Computed values

Si(100)-(2×1) slab, one OH plus one H per dimer, every OH on the same row side, after F substitution of 0.8 OH per square nanometre, removal of one surface atom as SiF(g), 1.18 nm² surface cell by RPBE//r2SCAN+rVV10 (remark: not checked against measurements; an upper bound) → E_rem, lowest value among the sites found, any ligands sourced from the surface 5.31 eV